Compound  System  Functional  Remark  Result
Zr substituting for Al at the Σ5 (210)[001] symmetric tilt grain boundary in CsCl-type NiAl  1 Zr atom per 0.37 nm² of GB, loaded normal to the GB at 0 K, lateral dimensions fixed, 88-site bicrystal, minimum width 5.7 Å, GB spacing 14 Å, strain relative to the clean bicrystal length, tension positive  PBEsol  -  normal stress (at 0% strain) -1.5 GPa; normal stress (at 3% strain) 5.4 GPa; normal stress (at 6% strain) 10.5 GPa; normal stress (at 9% strain) 14.7 GPa; normal stress (at 12% strain) 18.2 GPa; normal stress (at 15% strain) 19.6 GPa
Pb substituting for Al at the Σ9 (221)[1-10] symmetric tilt grain boundary in fcc Al  one Pb atom per 0.48 nm² of boundary, pulled along its normal at 0 K with the lateral lattice held, 80-site bicrystal 5.6 Å across at its narrowest with boundaries 14 Å apart, strain counted from the clean bicrystal's length, tension positive  r2SCAN  not fully relaxed; a rearranged structure's, as it has already given way in part  normal stress (at 21% strain) 3.5 GPa
perfect crystal of L12 Al3Sc  uniaxial tensile strain perpendicular to (111) at 0 K, no Poisson contraction or shear, minimal cell precluding slip, positive in tension  RPBE  -  normal stress (at 0% strain) 0.0 GPa; normal stress (at 3% strain) 4.4 GPa; normal stress (at 6% strain) 7.8 GPa; normal stress (at 9% strain) 10.1 GPa; normal stress (at 12% strain) 11.6 GPa; normal stress (at 15% strain) 12.8 GPa
a perfect crystal of hcp Ru  pulled normal to (11-22) at 0 K with the lateral lattice held and no shear, in its smallest cell, which allows no slip, tension positive  PBEsol  -  normal stress (at 0% strain) 0.1 GPa; normal stress (at 3% strain) 16.8 GPa; normal stress (at 6% strain) 29.4 GPa; normal stress (at 9% strain) 38.6 GPa; normal stress (at 12% strain) 44.8 GPa; normal stress (at 15% strain) 48.8 GPa
fcc Cu bicrystal with substitutional Ti at its Σ5 (310)[001] symmetric tilt boundary  1 Ti atom per 0.20 nm² of GB, loaded normal to the GB at 0 K, lateral dimensions fixed, 40-site bicrystal, minimum width 3.6 Å, GB spacing 12 Å, strain relative to the clean bicrystal length, tension positive  PBEsol  not fully relaxed  normal stress (at 24% strain) 14.7 GPa
perfect crystal of fcc Ag  uniaxial tensile strain perpendicular to (111) at 0 K, no Poisson contraction or shear, minimal cell precluding slip, positive in tension  PBEsol  -  normal stress (at 30% strain) 13.4 GPa
Σ7 (321)[-111] symmetric tilt grain boundary in bcc Mo  loaded normal to the GB at 0 K, lateral dimensions fixed, 30-site bicrystal, minimum width 2.7 Å, GB spacing 13 Å, 450 eV cutoff, strain relative to the clean bicrystal length, tension positive  RPBE  not fully relaxed  normal stress (at 18% strain) 13.6 GPa
perfect crystal of C11b WSi2  uniaxial tensile strain perpendicular to (112) at 0 K, no Poisson contraction or shear, minimal cell precluding slip, positive in tension  RPBE  -  normal stress (at 0% strain) 0.1 GPa; normal stress (at 3% strain) 12.4 GPa; normal stress (at 6% strain) 21.4 GPa; normal stress (at 9% strain) 27.7 GPa; normal stress (at 12% strain) 31.3 GPa; normal stress (at 15% strain) 32.5 GPa